Within HISS, an O vacancy adjacent to the Si(001)/SiO₂ interface in model 2 (2-coordinated site (all Si) in amorphous SiO₂, 2.5 Å away from interface 1) (remark: one site in one model; one charge is only metastable; the same calculation in HSE06 missed its lab check) is found to have a transition level above valence band of Si (+2/+1) of -0.29 eV, a transition level above valence band of Si (+2/0) of -1.08 eV and a transition level above valence band of Si (+1/0) of -1.87 eV.